Simulation summary

Compound, Space group, Case, Theory, Formation energy [eV]
rhombohedral Sc2Ir3Sn2, R3m, "neutral Sc_Sn defect (7-fold site), 28-atom cell, from the pure elements", SevenNet-0 (machine-learned potential), -1.10